- gaseous SiMeBr2, name: dibromo(methyl)silicon: binary-encounter-Bethe (BEB) theory on G0W0 levels//ωB97X-D3(BJ) (remark: this method missed its lab check) σ_max (total electron-impact ionization) 15.2 Å²
- non-crystalline In–Ga–Zn oxide with [In]:[Ga]:[Zn] = 5:1:6, O atom (neighbours Ga at 1.82 Å (which has 5 O), Zn at 1.94 Å (4 O), In at 2.10 Å (6 O)), pristine structure from quench run 6, 1 eV line broadening, absolute energy scale set by the measured peak of ZnO: r²SCAN with half a core hole (remark: such values missed their lab check; a learned potential made the glass) rising-edge energy at 0.25 Mb in the O K-edge absorption spectrum 532.24 eV, spectral centroid Ec of the oxygen K-edge absorption in the range 528 to 548 eV 538.79 eV, O K-edge NEXAFS peak position (1st of 4) 534.4 eV, O K-edge photoabsorption peak location (no. 2 of 4) 536.3 eV, O K-edge absorption peak energy (3rd of 4 peaks) 539.0 eV, energy position of peak 4 of 4 in the O K-edge X-ray absorption near-edge structure 541.4 eV
- GaSb (space group F-43m, cubic), recoiling Sb atom, struck atom bonded to 4 Ga, 13.1 eV transferred, single event, 144 atoms per cell, 0 K, initial momentum along [1 0.08 0.09], 55° off the direction to a bonded atom, Ga lying 4.8 Å downrange at a lateral offset of 1.6 Å: r²SCAN molecular dynamics displacement of the primary knock-on atom from its lattice site at 7.68 fs 0.35 Å, displacement of the primary knock-on atom from its lattice site at 10.2 fs 0.46 Å, displacement of the primary knock-on atom from its lattice site at 15.38 fs 0.68 Å, displacement of the primary knock-on atom from its lattice site at 23.63 fs 1.01 Å, displacement of the primary knock-on atom from its lattice site at 35.83 fs 1.46 Å, displacement of the primary knock-on atom from its lattice site at 53.03 fs 2.01 Å
- amorphous In-Zn oxide (In:Zn = 1:3), O atom (bonded to 1 In and 3 Zn; 2.85 Å from the defect) at an O vacancy holding one H (charge +1; as H on metal; the missing O was bonded to 2 In and 2 Zn; nearest metals Zn at 1.9 Å, Zn at 2.2 Å, In at 2.4 Å, In at 2.4 Å and Zn at 3.1 Å): r2SCAN meta-GGA (remark: not checked against measurements; a learned potential made the glass; without the cell's charged background, about 0.2 eV higher per unit of positive charge; with the core hole its sign may differ) O 1s binding energy shift without final-state effects, relative to the O average in the defect-free film 0.66 eV, defect-induced initial-state shift in the O 1s binding energy of the same atom 0.39 eV
- reaction NbCp(CO)4(g) + 4 SiH3Cl(g) → NbSi2(s) + 2 SiH2Cl2(g) + 5/3 CH3CCH(g) + 4 CO(g) + 19/6 H2(g): rev-vdW-DF2 (remark: this method missed its lab check, putting depositions too far uphill) reaction energy (electronic) 3.95 eV, reaction free energy at 200 °C with each gas at 1 bar -0.15 eV, reaction free energy at 300 °C with each gas at 1 bar -0.94 eV, reaction free energy at 400 °C with each gas at 1 bar -1.73 eV
- SiHF3* → SiF3* + H* on Rh(100): harmonic transition-state theory on optB88-vdW//rev-vdW-DF2 (remark: the same calculation in rev-vdW-DF2 missed its lab check on barriers; it probably has a faster way to split; no saddle was found on the path) log10 k_fwd (s⁻¹) at 200 °C 12.3, log10 k_fwd (s⁻¹) at 300 °C 12.5, log10 k_fwd (s⁻¹) at 400 °C 12.7, log10 of the reverse rate constant in s⁻¹ at 300 °C, per site at unit coverages 1.4, common logarithm of the reaction probability per molecule striking the surface from the gas at 300 °C -0.5
- AlN, pair made of Y at the Al position and B at the Al position, charge 0, Cs symmetry, atom: the defect's B, with 3 N as neighbours: r2SCAN meta-GGA largest principal self-force constant with all other atoms frozen 32.8 eV/Å², on-site force constant along the intermediate principal axis (all other atoms fixed) 25.2 eV/Å², minimum principal value of the onsite force-constant tensor Φii (all other atoms clamped) 12.9 eV/Å²
- a-InZnO (In:Zn = 2:1), O atom (bonded to 4 In at 2.15 to 2.28 Å), non-defective cell, melt-quench realization 7: r²SCAN with semicore states (remark: such values missed their lab check; a learned potential made the glass) ¹⁷O C_Q 2.26 MHz
- gaseous WCl5(NCO), name: pentachloro(isocyanato)tungsten: G0W0@ωB97X-D3(BJ)//ωB97X-D3(BJ) (remark: not checked against measurements) binding energy of the occupied level numbered 7 from the HOMO, degenerate sets counted once 13.9 eV, binding energy of the occupied level numbered 8 from the HOMO, degenerate sets counted once 14.3 eV, binding energy of the occupied level numbered 9 from the HOMO, degenerate sets counted once 14.3 eV, binding energy of the occupied level numbered 10 from the HOMO, degenerate sets counted once 15.1 eV, binding energy of the occupied level numbered 11 from the HOMO, degenerate sets counted once 15.3 eV, binding energy of the occupied level numbered 12 from the HOMO, degenerate sets counted once 16.8 eV
- (100) face of TiN with no adsorbed species, one impact of a neutral 25 eV Ar atom, perpendicular incidence, impact site 0.1 Å from the centre of the largest hollow among the top atoms, path missing one top N by 1.40 Å and another top N by 1.58 Å, slab temperature 0 K, at the time of peak projectile force: r2SCAN meta-GGA (remark: not checked against measurements; one trajectory, not a mean) E_pot − E_pot(slab at rest, projectile at ∞) 14.59 eV
- OH-terminated α-Al2O3(0001) with 15.3 bridging OH nm⁻², band of the bend of OH bonded to two Al (the 3rd highest in wavenumber of 3 such; 2 modes per cell) at the reacting site after the step O-H* + SiPh(OMe)3 → O-SiPh(OMe)2* + MeOH, computational cell 1.4 nm² in area: r²SCAN+rVV10 (remark: not checked against measurements; the product may have lower forms) IIR per cell (E ⊥ surface) 9.3 km/mol
- zinc-blende Ge0.5Si0.5 (space group F-43m, cubic), Au at the Ge position, modeled as ordered, charge state q = +1: GGA-PBEsol (remark: rough, as its electronic state depends on the k-points) d(Au–Si) for the 4 closest Si atoms 2.40 Å
- non-crystalline In–Ga–Zn oxide with [In]:[Ga]:[Zn] = 1:3:2, Ga atom (bonded to 4 O at 1.79 to 1.86 Å), non-defective cell, melt-quench realization 8: r²SCAN with semicore states (remark: such values missed their lab check; a learned potential made the glass) gallium-71 quadrupolar coupling C_Q -15.6 MHz
- GaN, pair made of the Be interstitial and Li at the Ga position, net magnetization 1 μB (q = +1), 0 μB (q = 0): HISS (remark: it has rearranged away from the named sites; the same atoms are lower as another defect; such barriers missed their lab check, and real ones can be far lower) Eb,n (classical, CC diagram, q = +1 before capture) 2.22 eV, activation barrier for capture of an electron at charge +1, Marcus model 2.22 eV, height of the crossing point above the initial-state minimum in the configuration coordinate diagram, hole capture at q = 0 0.01 eV, ΔEb for h⁺ capture (Marcus), initial charge state 0 0.01 eV
- non-crystalline In–Ga–Zn oxide with [In]:[Ga]:[Zn] = 4:1:1, Zn atom (bonded to 5 O; 2.89 Å from the defect) at interstitial H (charge -1; as a hydroxyl; nearest metals Zn at 2.3 Å, In at 2.6 Å, In at 2.6 Å, Zn at 2.9 Å and In at 3.0 Å): r2SCAN meta-GGA (remark: not checked against measurements; a learned potential made the glass; it may ionize in a larger cell; metals trap two of the electrons, and in HSE06 such forms are almost never as stable as charge +1; without the cell's charged background, about 0.2 eV higher per unit of positive charge; with the core hole its sign may differ) Zn 1s binding energy shift without final-state effects, relative to the Zn average in the defect-free film 0.13 eV, defect-induced initial-state shift in the Zn 1s binding energy of the same atom 0.01 eV
- Mo (space group Im-3m, cubic), C-P pair (interstitial C and P on Mo's site), cell with 108 lattice sites, defect–defect distance 3.54 Å, 2 bridging host atoms, C 6-fold coordinated to Mo: r2SCAN meta-GGA excess relaxation volume of the pair over the two separated defects combined 0.0 Å^3, largest displacement among the host lattice atoms 0.39 Å, q_Bader(C) -1.49 e, nearest C–Mo separation 1.95 Å, q_Bader(P) -1.00 e, nearest P–Mo separation 2.67 Å
- O dangling bond (backed by one Si) with Cl in place of the O near the interface of SiO2 on Si0.75Ge0.25(110) strained to Si, within non-crystalline SiO2, 5.8 Å from interface no. 1: HISS (remark: one site in one model; shallow levels aren't counted) charge state stable throughout the band gap of Si0.75Ge0.25 0.00 e
- Ag (space group Fm-3m), N trapped at a vacancy, vacancies in equilibrium, under 1 bar each of NH3 and H2, if no compound forms: RPBE on rescaled r²SCAN geometries (remark: not checked against measurements; a site further from the vacancy may bind it more) log10 of the nitrogen solubility (atoms per host atom) at 100 °C -58.5, log10 of the nitrogen solubility (atoms per host atom) at 400 °C -31.3, log10 of the nitrogen solubility (atoms per host atom) at 800 °C -18.4
- interstitial H near the interface of SiO2 on the polar faces of 4H-SiC (model 3), 1.4 Å into the amorphous SiO2 from interface 1, the Si face, (0001), of 4H-SiC against SiO2, bonded to 1 C at charge +1, bonded to 1 C at charge -1: HSE06 hybrid DFT (remark: one site in one model; its rebonding leaves an atom further out short of a bond; this method missed its lab check) E(+1/0) − EV in terms of the 4H-SiC valence band edge 1.74 eV, +1/0 transition level below the CBM of 4H-SiC 1.40 eV, trap energy ET − EV for the +1/0 transition, with respect to the a-SiO2 valence band 4.30 eV, separation between the amorphous SiO2 conduction-band edge and the +1/0 trap level, EC − Et 3.17 eV, E(0/-1) − EV in terms of the 4H-SiC valence band edge 2.77 eV, 0/-1 transition level below the CBM of 4H-SiC 0.37 eV
- diamond (C), pair made of a native C interstitial and a native C interstitial, charge -1, C1 symmetry, local vibrational mode: the 2nd highest of 9 found about its light atoms: RPBE at r²SCAN's lattice harm. freq. 1816 cm^-1
- AlN with dual cation substitution by Be (25%) and Si (25%) in the layered-hexagonal (h-BN-type) phase, layers held planar, no applied stress, one SQS realization with cell contents Al24Be12Si12N48: r²SCAN+rVV10 unit-cell volume per cation site 18.00 Å^3, c/a 1.338
- bilayer of GaSe-type Ga2SSe (S-Ga-Ga-Se from the bottom) on PtSe2 in AbC AbbA stacking, stacking sequence read from the bottom up, capital letters denote anions, lattice-matched by strain: r²SCAN+rVV10 (remark: not checked against measurements) interlayer separation measured between the facing planes of atoms 3.104 Å, electrostatic potential difference (vacuum above minus vacuum below) 353.6 mV, interlayer shear mode (SM) frequency for rigid layers 15.3 cm^-1, layer-breathing mode (LBM) frequency for rigid layers 23.5 cm^-1, interlayer electron transfer (bottom to top) -3.67 ×10¹² cm⁻²
- monoclinic HfO2 (space group P21/c, monoclinic), pair made of Sc at the Hf position and F at the O position, lowest formation energy configuration for each q: r2SCAN meta-GGA (remark: not checked against measurements) relaxation volume at charge -1, Fermi level at the top of the valence band 3.2 Å^3, trace of the relaxation volume tensor for q = -1, EF at the CBM 2.3 Å^3
- CH3 adsorbed on Al/Ni-terminated NiAl(110) precovered with 22.4 Ni per nm², 0.94 nm² cell: r²SCAN+rVV10//rev-vdW-DF2 (remark: the same calculation in rev-vdW-DF2 missed its lab check on clean surfaces; the surface itself rearranges; may include the slab's own magnetism; the program warned about an electronic state; the layer rearranges into a lower form than its reference) adsorption energy ΔE_ads (exothermic negative) -2.27 eV, change in adsorption energy relative to the clean surface (positive = weaker binding) -0.58 eV